Formula; Case; Theory; Remark; Result
clean GaN(10-10); ordered monolayer of the alcohol C10H5F17O (R-OH → RO* + H*, R = 1H,1H,2H,2H-perfluorodecyl, H* on a surface anion), 2.03 molecules/nm², 1 per cell; rev-vdW-DF2; "this kind of calculation missed its lab check; such changes were mostly too negative"; change in work function on coating (the step in the vacuum level, with no band bending) 0.02 eV
bare Rh(111) substrate; ordered monolayer of the carboxylic acid C13H23F3O2 (R-COOH → RCOO* + ½ H2, R = 12,12,12-trifluorododecyl), 4.02 molecules/nm², 1 per cell; rev-vdW-DF2; "this kind of calculation missed its lab check; such changes were mostly too negative"; change in work function on coating -0.21 eV
bare Al(111) substrate; ordered monolayer of the phosphonic acid C12H24F3O3P (R-PO(OH)2 → RPO3H* + ½ H2, R = 12,12,12-trifluorododecyl), 4.84 molecules/nm², 1 per cell; rev-vdW-DF2; "this kind of calculation missed its lab check; such changes were mostly too negative; a thicker slab binds a little more weakly"; change in work function on coating -0.46 eV
bare Cu(100) substrate; ordered monolayer of the thiol C6HF5S (R-SH → RS* + ½ H2, R = pentafluorophenyl), 3.16 molecules/nm², 2 per cell; r2SCAN+rVV10 on rev-vdW-DF2 geometries; "this kind of calculation missed its lab check; without the metal adatoms that real thiolates bind; such changes were mostly too negative"; change in work function on coating 0.24 eV
clean NiAl(110); ordered monolayer of the alkyne C10H18 (R-C≡CH → RCC* + ½ H2, R = octyl), 3.46 molecules/nm², 2 per cell; optB88-vdW on rev-vdW-DF2 geometries; "this kind of calculation missed its lab check; such changes were mostly too negative; noisy by about 0.05 eV"; change in work function on coating -1.36 eV
clean (0001) facet of α-phase Al2O3; ordered monolayer of the thiol C18H38S (R-SH → RS* + H*, R = octadecyl, H* on a surface anion), 5.11 molecules/nm², 1 per cell; rev-vdW-DF2; "this kind of calculation missed its lab check; such changes were mostly too negative"; change in work function on coating (the step in the vacuum level, with no band bending) 0.65 eV
bare Nb(110) substrate; ordered monolayer of the thiol C8H18S (R-SH → RS* + ½ H2, R = octyl), 4.34 molecules/nm², 1 per cell; optB88-vdW on rev-vdW-DF2 geometries; "this kind of calculation missed its lab check; such changes were mostly too negative; noisy by about 0.05 eV"; change in work function on coating -2.10 eV
bare Re(0001) substrate; ordered monolayer of the phosphonic acid C4H11O3P (R-PO(OH)2 → RPO3H* + ½ H2, R = butyl), 4.36 molecules/nm², 2 per cell; optB88-vdW on rev-vdW-DF2 geometries; "this kind of calculation missed its lab check; such changes were mostly too negative; noisy by about 0.05 eV"; change in work function on coating -2.56 eV
bare monoclinic HfO2(001) substrate; ordered monolayer of the thiol C11H25NS (R-SH → RS* + H*, R = 11-aminoundecyl, H* on a surface anion), 2.53 molecules/nm², 2 per cell; rev-vdW-DF2; "this kind of calculation missed its lab check; such changes were mostly too negative; the surface may rebuild to a lower form"; change in work function on coating (the step in the vacuum level, with no band bending) -0.74 eV
bare Ag(111) substrate; ordered monolayer of the phosphonic acid C11H23O3P (R-PO(OH)2 → RPO3H* + ½ H2, R = undec-10-enyl), 4.63 molecules/nm², 1 per cell; rev-vdW-DF2; "this kind of calculation missed its lab check; such changes were mostly too negative"; change in work function on coating -0.43 eV
clean TiO2 anatase (101); ordered monolayer of the phosphonic acid C7H9O3P (R-PO(OH)2 → RPO3H* + H*, R = benzyl, H* on a surface anion), 5.17 molecules/nm², 2 per cell; rev-vdW-DF2; "this kind of calculation missed its lab check; such changes were mostly too negative; protons moved, so the layer isn't quite the equation's product"; change in work function on coating (the step in the vacuum level, with no band bending) -1.24 eV
bare Ta(110) substrate; ordered monolayer of the carboxylic acid C7HF5O2 (R-COOH → RCOO* + ½ H2, R = pentafluorophenyl), 3.26 molecules/nm², 2 per cell; rev-vdW-DF2; "this kind of calculation missed its lab check; such changes were mostly too negative; a carboxylate has bent over, and binds through its carbon too"; change in work function on coating 0.01 eV